Simulation summary

* In2GaBP4 (I-42m): r²SCAN+SOC energy of formation -0.26 eV per atom
* Sr2YScCu4Zn4 (C2/m): r2SCAN energy of formation -0.24 eV per atom
* BaInCuS3 (Cmcm): LDA energy of formation -1.21 eV per atom
* Ag12In3Sn (P4/mmm): BLYP (remark: doubtful: it includes the strain energy of another functional's geometry) energy of formation 0.09 eV per atom
* Fe3ZnGe2 (P6/mmm): PBEsol energy of formation -0.10 eV per atom
* Ba2AgCd4Al3 (P-4m2): PBEsol+D3(BJ) (remark: doubtful: it includes the strain energy of another functional's geometry) energy of formation -0.15 eV per atom
* Sc3CoCd (P63/mmc): HSE06 (remark: doubtful: it includes the strain energy of another functional's geometry) energy of formation -0.13 eV per atom
* La3O (R-3c): r2SCAN energy of formation -1.49 eV per atom
* Ti6InGaN2 (P4/mmm): vdW-DF2 energy of formation -0.81 eV per atom
* MoTeSe (Pmn21): SCAN+rVV10 energy of formation -0.21 eV per atom
* LaMgBi2 (I4/mmm): PBEsol energy of formation -0.65 eV per atom
* Al8Sb7As (Fmm2): MS0 energy of formation -0.30 eV per atom
* CaNiO (P4_2/mmc): HSE06 energy of formation -1.59 eV per atom
* C8H26Al2N4 (P-1): rSCAN (remark: doubtful: it includes the strain energy of another functional's geometry) energy of formation -0.25 eV per atom
* GaB3NP3 (Pm): MACE-MPA-0 (machine-learned potential) energy of formation -0.13 eV per atom
* Zr2WTi2C5 (R-3m), R-3m-ordered, unlike-pair fraction 25%: PBEsol energy of formation -0.72 eV per atom
* ZnVPO6 (Cm): r²SCAN-L energy of formation -2.07 eV per atom
* W5Co (Cmmm): LDA (remark: doubtful: it includes the strain energy of another functional's geometry) energy of formation 0.15 eV per atom
* ZrSn2S4Se2 (Cm): r²SCAN+D3(BJ) energy of formation -0.91 eV per atom
* V4PbC2As (P-6m2): LDA (remark: doubtful: it includes the strain energy of another functional's geometry) energy of formation -0.45 eV per atom
* Mn4VPtC2 (Immm): r2SCAN (remark: doubtful: it includes the strain energy of another functional's geometry) energy of formation 0.01 eV per atom
* La4BiSe2S (Fmmm): SevenNet-l3i5 (machine-learned potential) energy of formation -1.77 eV per atom
* WCoNi6 (P4/mmm): AM05 (remark: doubtful: it includes the strain energy of another functional's geometry) energy of formation 0.00 eV per atom
* KHCl2 (P21/m): r²SCAN+rVV10 energy of formation -1.44 eV per atom
* Hf2NbGa2 (P4/mbm): HSE06 energy of formation -0.48 eV per atom
* SrPdPt2O6 (Cmmm): PBEsol energy of formation -1.10 eV per atom
* ZrV2C2 (R-3m): PBEsol energy of formation -0.57 eV per atom
* CdPb4S3Se2 (I4/mmm): r²SCAN+rVV10+SOC (remark: doubtful: it includes the strain energy of another functional's geometry) energy of formation -0.60 eV per atom
* Y2CN2O2 (P63/mmc): HSE06 energy of formation -2.34 eV per atom
* Pd8CuAuIn6 (I4/mmm): LDA (remark: doubtful: it includes the strain energy of another functional's geometry) energy of formation -0.40 eV per atom
* La4Ni6Pt2SiGe7 (I-42m): r²SCAN+rVV10 energy of formation -0.81 eV per atom
* LaTlSeTe (R3m): HSE06 energy of formation -1.48 eV per atom